Calculated properties

[hybrid DFT (HSE06)] Pb2Np3S8 (space group C2/m): theoretical bandgap = 1.93 eV
[hybrid DFT (HSE06)] K2Cu2Br5 (space group Ima2): theoretical bandgap = 0.00 eV
[hybrid DFT (HSE06)] PbUF6 (space group Fm-3m): theoretical bandgap = 3.59 eV
[hybrid DFT (HSE06)] BaTcH9 (space group P63/mmc): theoretical bandgap = 4.50 eV
[hybrid DFT (HSE06)] Cs2TiSnO4 (space group Pmmn): theoretical bandgap = 3.81 eV
[hybrid DFT (HSE06)] Na2PbPuSe4 (space group P2/m): theoretical bandgap = 0.65 eV
[hybrid DFT (HSE06)] Ba2HoPaSb4 (space group P2/m) (remark: 4f levels left out): theoretical bandgap = 0.35 eV
[DFT (r2SCAN)] Y3CrB7 (space group Cmcm): theoretical bandgap = 0.00 eV
[hybrid DFT (HSE06)] Na2Ca2OsO6 (space group C2/m): theoretical bandgap = 1.59 eV
[hybrid DFT (HSE06)] Mg2In2SeS4 (space group P-3m1): theoretical bandgap = 1.34 eV
[DFT (r2SCAN)] ZrNiP2 (space group Pnma): theoretical bandgap = 0.00 eV
[hybrid DFT (HSE06)] CaPdScO4 (space group C2/c): theoretical bandgap = 2.01 eV
[DFT (r2SCAN)] Ca2Ru2B2C (space group C2/m): theoretical bandgap = 0.00 eV
[hybrid DFT (HSE06)] CdInIO6 (space group P-31c): theoretical bandgap = 2.86 eV
[hybrid DFT (HSE06)] C12H11N3O3 (space group P-1): theoretical bandgap = 3.50 eV
[r2SCAN+rVV10] C11H9N3O2S (space group P21): theoretical bandgap = 1.00 eV